Compound & Space group & System & Functional & Minimum C-Cu distance [Å] \\
\hline
Cu & Fm3̄m, cubic & Si_Cu-C_i pair, supercell of 108 sites, pair distance 4.04 Å, 1 shared host neighbour, C with 6 neighbouring Cu & r2SCAN meta-GGA & 1.90 \\